Simulation summary

According to r²SCAN+rVV10, a neutral Sb atom on Si's site in chlorine-covered silicon (110) surface (1.25 nm² cell) (remark: includes the strain of a crowded layer) has a mean length of the Sb atom's bonds to the host (in the top atomic layer) of 2.61 Å, a mean length of the Sb atom's bonds to the host (in the second atomic layer) of 2.58 Å, a mean length of the Sb atom's bonds to the host (in the third atomic layer) of 2.58 Å, a mean length of the Sb atom's bonds to the host (in the fourth atomic layer) of 2.58 Å, a mean length of the Sb atom's bonds to the host (in the sixth atomic layer) of 2.57 Å and a mean length of the Sb atom's bonds to the host (in the top atomic layer, without that site's Cl) of 2.56 Å. At the scalar-relativistic MP2 level, an isolated pair of neutral Cr and Lu atoms (lowest electronic state found, relative to the separate atoms) (remark: not checked against measurements; less sure, as one determinant describes the pair poorly; far from CCSD(T), as second order isn't enough) shows an interaction energy (1.4 Å apart) of 13.44 eV and an interaction energy (1.6 Å apart) of 3.268 eV. According to r2SCAN, an O atom (bonded to 1 Ga and 2 Zn; 3.09 Å from the defect) at an O vacancy holding one H (charge +1; as H on metal; the missing O was bonded to 2 In, 1 Ga and 1 Zn; nearest metals Zn at 2.0 Å, In at 2.1 Å, Ga at 2.3 Å, In at 2.5 Å and Zn at 3.2 Å) in amorphous mixed oxide of indium, gallium and zinc in the atomic proportions 3:1:2 (remark: not checked against measurements; a learned potential made the glass; without the cell's charged background, about 0.2 eV higher per unit of positive charge; with the core hole its sign may differ) has an initial-state O 1s binding-energy shift (relative to its element's mean in the defect-free film) of 0.08 eV and an initial-state O 1s binding-energy shift (relative to the same atom without the defect) of 0.34 eV. According to RPBE//r²SCAN+rVV10, the reaction HF(g) → F(surface) + 1/2 H2(g) on initially bare GaN(10-10), after adsorbing 18.3 F per nm² (0.99 nm² cell) (remark: not checked against measurements; a rebuilt layer, which a real surface needn't reach) has a mean reaction energy (from zero up to this coverage) of -0.14 eV. At the binary-encounter-Bethe (BEB) theory on Hartree-Fock orbitals with an ωB97M-V threshold level, gaseous WS3 (name: tungsten trisulfide) (remark: not checked against measurements; Hartree-Fock's electronic state may differ from DFT's) shows a total electron-impact ionization cross section at 70 eV of 15.5 Å², a total electron-impact ionization cross section at 100 eV of 14.5 Å², a total electron-impact ionization cross section at 200 eV of 10.9 Å², a total electron-impact ionization cross section at 500 eV of 6.15 Å² and a total electron-impact ionization cross section at 1000 eV of 3.67 Å². At the HSE06 level, interstitial carbon diffusion in beta-Ga₂O₃ (path: the lowest for long-range travel along one line, charge +4) (remark: a rival form or path lies close; not checked against measurements) shows a lowest principal value of the saddle's elastic dipole less the ground state's orientation average (positive if it expands the crystal) of -4.7 eV, a middle principal value of the saddle's elastic dipole less the ground state's orientation average (positive if it expands the crystal) of -1.3 eV and a highest principal value of the saddle's elastic dipole less the ground state's orientation average (positive if it expands the crystal) of 3.7 eV. According to r²SCAN-D4//ωB97X-D3(BJ), the gas-phase dissociative electron attachment e⁻ + ZnMe(O2CH) → Zn(O2CH)⁻ (rearranged) + CH3 (remark: not checked against measurements) has a thermochemical threshold energy at 0 K of 1.07 eV. At the HSE06 on r²SCAN geometries level, an O atom (bonded to 1 In and 2 Ga; to 2 In and 1 Ga without the defect; 2.91 Å from the defect) at an O vacancy holding one H (charge -1; as H on metal; the missing O was bonded to 3 In and 1 Ga; nearest metals In at 2.1 Å, Ga at 2.2 Å, In at 2.5 Å, In at 2.7 Å and In at 3.7 Å) in amorphous In-Ga-O with In:Ga = 3:1 (remark: such values missed their lab check; a learned potential made the glass; it may ionize in a larger cell; metals trap two of the electrons, and in HSE06 such forms are almost never as stable as charge +1) shows a quadrupole coupling C_Q of ¹⁷O of 4.31 MHz. According to PBE0-D3(BJ)//ωB97X-D3(BJ), the gas-phase dissociative ionization e⁻ + 4-FC6H4NH2 → C6H5FN⁺ (SMILES [NH]c1ccc(F)cc1) + H + 2 e⁻ (parent molecule: 4-fluoroaniline) has a thermochemical threshold energy at 0 K of 11.69 eV. According to r2SCAN, an O atom (bonded to 1 In and 3 Zn; 3.47 Å from the defect) at interstitial H (charge -1; as H on metal; nearest metals Zn at 1.6 Å, Zn at 1.7 Å, Zn at 2.7 Å, Zn at 2.7 Å and Zn at 2.8 Å) in amorphous In-Zn-O with In:Zn = 1:5 (remark: not checked against measurements; a learned potential made the glass; usually not the lowest form at this charge; without the cell's charged background, about 0.2 eV higher per unit of positive charge; with the core hole its sign may differ) has an initial-state O 1s binding-energy shift (relative to its element's mean in the defect-free film) of 0.54 eV and an initial-state O 1s binding-energy shift (relative to the same atom without the defect) of -0.01 eV. According to a collision-limit estimate on ωB97M-V//PBE0-D3(BJ), the gas-phase reaction Mo(CO)5(PH3) → Mo(CO)5 + PH3 (remark: not checked against measurements) has a log10 of an upper bound on the high-pressure rate constant in s⁻¹ (200 °C) of 1.5, a log10 of an upper bound on the high-pressure rate constant in s⁻¹ (300 °C) of 4.1 and a log10 of an upper bound on the high-pressure rate constant in s⁻¹ (400 °C) of 6.0. At the rev-vdW-DF2 level, In6 cluster on freestanding monolayer MoS₂ with one in 16 top S atoms missing (lowest form found, unreacted with the surface) (remark: the same calculation in r2SCAN+rVV10 missed its lab check; each separated part has a vacancy of its own; a larger cell may hold a lower, longer shape; the flat form isn't level) shows a binding energy per atom against isolated adatoms (positive if bound) of -0.35 eV, an energy to detach one atom as an isolated adatom of -0.39 eV, an energy to split into adsorbed clusters of 4 and 2 atoms of -0.69 eV and an energy to split into adsorbed clusters of 3 and 3 atoms of -0.62 eV. According to optB88-vdW//PBE0-D3(BJ), the gas-phase reaction cyclo[C(CH(CH3)2)CH2CH2CH(CH3)CH2CH] → cyclo[C(CHCH3)CH2CH2CH(CH3)CH2CH] + CH3 has a reaction enthalpy at 298 K of 290.1 kJ/mol. According to DD-PBE0 on HSE06 geometries, a vacant carbon site next to a substitutional arsenic impurity at the silicon site in 4H-SiC (P6₃mc) (4H polytype, charge 0, spin 1/2, on the hexagonal site of Si and the quasi-cubic site of C, about Cs symmetry, nucleus: As with 3 C at 1.97 to 2.01 Å, part of the defect, 3.07 Å from the atom with the most spin) (remark: the isotropic part lacks core polarization) has an isotropic ⁷⁵As hyperfine coupling a of 21.0 MHz and an axial ⁷⁵As hyperfine coupling b (A∥ = a + 2b) of -6.34 MHz. According to transition-state theory on r²SCAN+rVV10, the reaction GeH4(g) → GeH3* + H* (dissociative adsorption) at the two atoms of one dimer (bare Si and bare Si) on clean Si₀.₇₅Ge₀.₂₅(001)-(2×1) surface (2.41 nm² cell) (remark: this method missed its lab check on barriers; one random arrangement of the alloy) has a log10 of the rate constant of crossing the barrier in s⁻¹ (from the adsorbed state, 800 °C) of 10.2 and a log10 of the rate constant of crossing the barrier in s⁻¹ (from the adsorbed state, 1000 °C) of 10.6. According to CCSD(T)//PBE0-D3(BJ), the gas-phase reaction Ir(iPr-amd)(C2H4)2 → Ir(iPr-amd)(C2H4) + C2H4 (iPr-amd: N,N'-diisopropylacetamidinato) (remark: not checked against measurements) has a bond dissociation enthalpy at 298 K of 205.7 kJ/mol. At the HSE06 on r²SCAN geometries level, an O atom (bonded to 4 In at 2.09 to 2.40 Å) in amorphous In-Ga-Zn oxide (In:Ga:Zn = 3:1:1) (defect-free, quenched sample 4) (remark: such values missed their lab check; a learned potential made the glass) shows a quadrupole coupling C_Q of ¹⁷O of 2.67 MHz. According to r²SCAN+rVV10, layered hexagonal (held flat) AlN with Zn on 8.33% of the cation sites and Si on 8.33% of the cation sites (clamped to the wurtzite phase's (0001) plane at -1% biaxial strain, one quasi-random Al40Zn4Si4N48 cell) (remark: not checked against measurements) has a lattice constant a of 3.070 Å and a lattice constant c of 4.545 Å. At the DD-PBE0 level, interstitial O₂ in a-InGaZnO₄ (cooling rate 270 K/ps) (at a site beside a void where it rests at charge 0 as a triplet O2 molecule, with O bonded to no metal, and O bonded to no metal, Fermi level at the conduction band minimum, against O2 gas) (remark: a learned potential made the glass; not checked against measurements, and a related check on crystals missed; without dispersion; one site in one model; includes a lasting rearrangement of the glass) shows a formation energy (charge -1) of -0.19 eV and a formation energy (charge -2) of -0.98 eV. According to DD-PBE0 on HSE06 geometries, the iron interstitial next to a substitutional boron impurity in Si (charge +1, spin 2, about Cs symmetry, nucleus: Si with 4 Si at 2.36 to 2.42 Å and 1 Fe at 2.74 Å, 2.74 Å from the atom with the most spin) has a net spin on the atom (in its Voronoi cell) of 0.031 electrons. At the r²SCAN+rVV10//rev-vdW-DF2 level, TiCl2 (R3m) (remark: not checked against measurements) shows a harmonic enthalpy of formation at 298 K (from solid Ti and Cl2 gas at 1 bar) of -1.858 eV/atom. At the G0W0@r²SCAN + r²SCAN relaxation energies level, Al on C's site in C (Fd-3m) (remark: the host's gap may be too narrow; not converged with the cell's size; not checked against measurements) shows a transition level above valence band (0/-1) of 1.15 eV. According to r²SCAN+rVV10, one Pd atom on a perfect, vacancy-free 1H-MoSe₂ ML sheet (freestanding) (where it lands) (remark: this method missed its lab check) has a distance from the sheet's mid-plane of 2.91 Å. According to HSE06-D3//r²SCAN+rVV10, SiMe3Cl adsorbed on fluorinated rutile TiO2(110), with 5.2 terminal F and 5.2 bridging F per nm² (coverage 0.87 per nm², intact) (remark: not checked against measurements; depends on the slab's thickness; the surface is metastable, as it has a lower form) has an adsorption energy (negative if bound) of -0.49 eV. At the HSE06 ΔSCF on r²SCAN+rVV10 geometries level, an F atom (bonded to Al of the surface) of reacted CF2 (split into CF (on Al and O) and F (on Al)) on pristine (0001) facet of α-phase Al₂O₃ (coverage 0.73 per nm²) (remark: its lab check passed, but had no case like this; other products may be lower) shows a core-level F 1s binding energy (from the vacuum level of the adsorbate-free surface, calibrated to one measured line) of 689.60 eV. At the r²SCAN + T-matrix and Boltzmann transport level, a vacancy on Ge's site in rutile GeO2 (P42/mnm) (charge -4, no free-carrier scattering, 1e20 defects/cm³, 300 K, relaxation-time approximation) (remark: this method missed its lab check on dopants that give free carriers; the defect's scattering is probably a little low; the change in the bonds probably reaches beyond the atoms calculated; a lower structure may have been missed; this charge state may not be the stable one) shows a phonon frequency (below which 50% of the heat is carried) of 3.1 THz and a phonon mean free path (below which 50% of the heat is carried) of 76 nm. At the r²SCAN+rVV10//rev-vdW-DF2 level, loss of one H atom from adsorbed CoH(PF₃)₄ to the surface, forming Co(PF₃)₄* and H*, on Si-terminated CoSi₂(111) (remark: the same calculation in rev-vdW-DF2 missed its lab check) shows an activation barrier from the adsorbed reactant of 0.97 eV and an energy of the transition state relative to the gas-phase reactant of 0.36 eV. At the transition-state theory on optB88-vdW//r²SCAN+rVV10 level, tetrakis(dimethylamido)hafnium adsorbed on a full inhibitor layer of bis(dimethylamino)dimethylsilane (bound by SiMe2(NMe2)2 + H* → SiC4H12N* + C2H7N; 2.0 per nm²) on β-Si₃N₄(0001) with 6.0 OH/nm² and 6.0 NH/nm² (1.50 nm² cell, gas at 10 Pa) (remark: not checked against measurements; the slab has a lower form; with estimated vibrations) shows a log10 of the equilibrium fractional coverage by the intact molecule, ignoring reactions (250 °C) of -8.4. According to rev-vdW-DF2, the surface reaction Al(CH₃CH(CH₂)CH₃)2(ads) + ScCl₃(ads) → Al(CH₃CH(CH₂)CH₃)2Cl(ads) + ScCl₂(ads) on Al/Sc-terminated Al₃Sc(111) (remark: this method missed its lab check) has an activation barrier from the separately adsorbed reactants of 1.05 eV. According to r²SCAN+rVV10, a vacuum-separated HfO₂ (100) slab containing 6 cation planes and constructed from the antipolar orthorhombic structure (space group Pbca) (indexed on a 10.0 × 5.2 × 5.0 Å cell, with 2 HF taken up on each face per 26 Å² cell) (remark: not checked against measurements) has a mean bond length of F bound to 1 cation (at the surface) of 1.93 Å, a mean Bader charge of F bound to 1 cation (at the surface) of -0.71 e, a mean bond length of O bound to 4 cations (at the surface) of 2.16 Å, a mean Bader charge of O bound to 4 cations (at the surface) of -1.33 e, a mean bond length of OH bound to 2 cations (at the surface) of 2.14 Å and a mean Bader charge of OH bound to 2 cations (at the surface) of -0.65 e. According to r²SCAN+rVV10, the P21/c monoclinic phase of ZrO₂ with Nd dopants at 6.25% of cation sites and charge-neutralizing O vacancies at 1.56% of sites (clamped to the polar phase's (111) plane at 0% biaxial strain, in its own lowest orientation, one quasi-random Zr30Nd2O63 cell) has a mean Bader charge of Nd of 2.18 e, a mean Bader charge of Zr of 2.67 e and a mean Bader charge of O of -1.34 e. At the rev-vdW-DF2 level, NH* on Al/Co-terminated CoAl(110) (0.91 nm² cell) (remark: not checked against measurements) shows a mean formation energy per adsorbate (1.1 per nm², against NH3(g) and H2(g)) of -0.51 eV, a mean formation energy per adsorbate (4.4 per nm², against NH3(g) and H2(g)) of -0.56 eV, a mean formation energy per adsorbate (6.6 per nm², against NH3(g) and H2(g)) of -0.51 eV, a mean formation energy per adsorbate (8.8 per nm², against NH3(g) and H2(g)) of -0.41 eV and a mean formation energy per adsorbate (14.3 per nm², against NH3(g) and H2(g)) of 0.18 eV.